Computed values

Calculations on an interstitial Sb in 42% H a-SiC:H (charge 0, mean over cells' lowest sites) with DD-PBE0 on r²SCAN geometries (remark: not checked against measurements; the glass is a bond-switching model) yield a solution energy (atomic Sb reference) of -0.55 eV.
With r²SCAN + one-dimensional multiphonon theory with HSE06 coupling, we obtain for the aluminum self-interstitial in α-aluminium oxide (net spin 1 μB at charge 0 and 0 μB at charge -1, in a metastable form at charge 0) (remark: such values missed their lab check badly, and real capture can be far faster) an electron capture cross-section σ_n at 300 K via direct multiphonon emission, defect charge q = 0 before capture of 3.7e-16 cm².
With ωB97M-V/SMD//B3LYP-D4, we obtain for the fifth transition state in the aqueous cleavage of the Si-N bond of Si(NH2)2(OH)-NHSiH3 (a cluster model of silicon nitride) by acid hydrolysis with H3O⁺ (6 further explicit waters, etchant at 1 mol/L, associative path; at this point: H transfer) a Si–N(leaving group) Wiberg bond index of 0.60, an intrinsic atomic orbital (IAO) charge on the Si center of 1.77 e and a charge of the departing N atom in the intrinsic atomic orbital basis of -1.10 e.
Calculations on the adsorbed product of the step N-H* + AlMe2(OiPr) → N-AlMe(OiPr)* + CH4 on (111) face of TiN with NH filling all positions of the missing next nitrogen layer (coverage 1.08 per nm²) with r²SCAN on r²SCAN+rVV10 geometries (remark: an idealized termination; the product may have lower forms) yield a work function (WF) of the surface with the adsorbed species of 3.26 eV.
With HSE06, we obtain for an O vacancy with 2 N in place of 2 O beside it near the interface of orthorhombic HfO2(100) on amorphous SiO2 (0.7 Å into the orthorhombic HfO2 from interface 1) (remark: one site in one model; involves a charge at which two N have bonded as N2 or its anion; the defect moves or rebonds away from this site; this method missed its lab check) a Fermi contact coupling of 14N at the atom carrying the most spin, charge state +3 of 19.7 MHz.
Calculations on rutile TiO2 with 1 In for Ti and 1 F for O in 16 formula units (lowest arrangement found, stress-free, space group Cm, the ideal rutile cell's axes a ≤ b) with PBEsol (remark: the same calculation in r2SCAN+rVV10 missed its lab check; functionals disagree on how polar it is; the cell is polar, so this may be a frozen ferroelectric's response; undoped rutile TiO2 comes out much too soft) yield a frequency of the soft mode polarized along a of 39 cm⁻¹, a b-axis soft-mode frequency of 39 cm⁻¹, a soft-mode frequency (E ∥ c) of 40 cm⁻¹, a soft-mode dielectric strength normalised to the sum over all polar phonons (E ∥ a) of 0.14, a fractional soft-mode contribution to ε_ion along b of 0.14 and a soft-mode share of the c-axis lattice permittivity of 0.84.
Calculations on a single W adatom on two layers of pseudomorphic Cu on Ru(0001) with transition-state theory on RPBE (remark: not checked against measurements; the adatom is metastable, as it's lower once it enters or rearranges the surface; it's partly embedded in the top layer; functionals disagree on its spin; the added element's arrangement is assumed; the prefactor is assumed, and may be tenfold off) yield a rate constant k_hop(25 °C) per path, easiest direction of 3.9e+10 s⁻¹ and a rate constant k_hop(100 °C) per path, easiest direction of 1.4e+11 s⁻¹.
With rev-vdW-DF2, we obtain for the bond scission step SiH2Cl2* → SiHCl2* + H* on the Ni/Si-terminated (111) facet of NiSi at an initial coverage of 6.9 Cl* per nm² (1.16 nm² cell) (remark: this method missed its lab check on clean surfaces' barriers) an intrinsic activation energy of the surface step, from the adsorbed reactant of 0.71 eV and a transition-state energy referenced to the vapor-phase reactant of 0.34 eV.